formula & symmetry & case & theory & result \\
\hline
ordered Mg$_{0.5}$Zn$_{0.5}$Sr & Fm$\bar{3}$m, No. 225 & using the MgLa$_{2}$Zn cell parameters & HSE06 & computed E$_{gap}$ 0.0 eV \\
TaVCu$_{6}$Zn$_{4}$ & I4/mmm, No. 139 & pressurized to 20 GPa & PBEsol & DOS within ~0.4 eV of E$_{F}$ 0.442 states/eV per atom \\
Ba$_{3}$SrO$_{3}$ & R3m, No. 160 & - & PBEsol & arithmetic mean of the Voigt and Reuss shear moduli 10.89 GPa; VRH Young's modulus 29.74 GPa; maximum zone-centre vibrational frequency of the computational cell 343.6 cm⁻¹; excess enthalpy over a mechanical mixture of P$\bar{4}$3m Ba$_{4}$O$_{3}$ and P$\bar{4}$3m Sr$_{4}$O$_{3}$ 5.214 meV atom⁻¹; Hill-averaged Poisson ratio 0.365; longitudinal sound speed in the polycrystalline material 3.407 km s⁻¹ \\
ordered In$_{0.5}$Al$_{0.5}$P & R3m, No. 160 & +2% (11$\bar{2}$0) biaxial strain & LDA & mean atomic volume 23 A^3/atom \\